First-principles data

compound  symmetry  system  method  remark  quadrupole coupling eQVzz/h of ⁶⁹Ga [MHz]  net spin on the atom (in its Voronoi cell) [electrons]
wurtzite GaN  P63mc  N on Ga's site, charge -2, spin 1, about C1 symmetry, nucleus: Ga with 4 N at 1.91 to 1.94 Å, 2.72 Å from the atom with the most spin  DD-PBE0 on HSE06 geometries  the state is in doubt; the ground state is unsure  22.9  0.050